Computed values

According to HSE, the (010) surface of monoclinic Y2O3 (C2/m) (ending in Y2O3 over Y2O3, from the bulk band edges) has an electron affinity of 0.01 eV. Measurements on Y2O3 (Ia-3) find an electron affinity of 1.84 eV.

According to r²SCAN with HSE06 band edges, an Y-site vacancy (V$_{Y}$) in α-Y$_2$TiO$_5$ (4c site (0.14, 0.25, 0.56)) has an emission width at 300 K (electron capture at charge -2) of 0.65 eV.

At the HSE level, vanadium on the Be site in chalcopyrite BeSiN$_2$ shows a transition level above valence band (0/-1) of 4.86 eV and a transition level below conduction band (0/-1) of 0.01 eV.

According to r²SCAN, a random solid solution of Y$_3$Ga$_{0.25}$Al$_{0.75}$C (Pm$\bar{3}$m, #221) has a mean nearest neighbour distances (Y–Ga) of 3.44 Å and a mean nearest neighbour distances (Y–Al) of 3.45 Å.

At the r²SCAN level, a (011) slab of strontium gallium sulfide (SrGa$_2$S$_4$) (Fddd, #70) (S termination above 3 S) shows a mean surface energy of 0.48 J/m², a filled surface states above valence top of 0.59 eV and a mean tensile surface stress averaged over directions of 0.7 N/m.

According to r²SCAN, a neutral Zr-site vacancy (V$_{Zr}$) in Li$_6$Zr$_6$HCl$_{18}$ (P1, #1) (1a site (0.64, 0.68, 0.21), Zr-rich conditions) has a defect formation energy of 2.13 eV.

According to r²SCAN with HSE06 band edges, Si on the As site (Si$_{As}$) in AuGeAs (C2, #5) has a transition level above valence band (0/-1) of 0.00 eV and a transition level below conduction band (0/-1) of 0.45 eV.

According to r²SCAN, the (001) surface of CaNiGa6 (P4/mmm) (ending in Ca over Ga) has a work function of 2.67 eV.

At the r²SCAN+U level, a random alloy of V0.75Ru0.25O2 (Pmma) (remark: The cell didn't keep the structure that is given, since the atoms of one kind of site moved 0.13 Å together, so its values are those of a distorted form) shows a mixing energy of 14.6 meV/atom, an interaction parameter of 0.233 eV per shared site, a net spin moment of 0.25 μB/atom, a density of 5.26 g/cm³ and a volume above Vegard's law of 0.3 %.

According to HSE, a (101) slab of magnesium cadmium telluride (Mg$_2$CdTe$_3$) (Cc, #9) (Mg$_2$CdTe$_3$ termination above Mg$_2$CdTe$_3$, from the bulk band edges) has an electron affinity of 3.46 eV.

According to r²SCAN with HSE06 band edges, Ni on the Ti site (Ni$_{Ti}$) in strontium titanium oxide (SrTiO$_3$) (Imma, #74) (remark: further charges may be stable; By its imaginary polar vibration the perfect crystal would distort at 0 K, and these numbers are for the undistorted form) has an emission width at 300 K (electron capture at charge 0) of 0.67 eV.

At the r²SCAN+rVV10 level, H2TeO4 (P21/c) shows a layer thickness between outermost nuclei of 4.10 Å, a layer spacing in the crystal of 5.21 Å and a shortest contact between layers of 2.36 Å.

According to HSE, Au on the Ta site (Au$_{Ta}$) in B-Ta$_2$O$_5$ has a zero phonon line (electron capture at charge -1) of 2.63 eV, a relaxation energy (electron capture at charge -1) of 1.16 eV, a mean phonon energy (electron capture at charge -1) of 73 meV, a lower bound on the Huang Rhys factor (electron capture at charge -1) of 15.8, a classical barrier to nonradiative capture (electron capture at charge -1) of 0.46 eV and an emission peak if radiative (electron capture at charge -1) of 1.47 eV.

At the r²SCAN level, a (100) slab of olivine-type LiMgAsO$_4$ (Mg termination above 2 O, from the bulk band edges) shows an electron affinity of 1.81 eV.

At the r²SCAN level, a neutral Zn vacancy in Hg2ZnS3 (P3m1) (Zn-rich) shows a unrelaxed formation energy of 3.98 eV and a change of net moment of 0.0 μB.

According to r²SCAN, a (10$\bar{1}$1) slab of Mn$_2$GeC (P6$_3$/mmc, #194) (Mn termination above C and, on the other side, Ge termination above Mn and C) has a mean surface energy of 1.43 J/m² and a mean tensile surface stress averaged over directions of 1.7 N/m.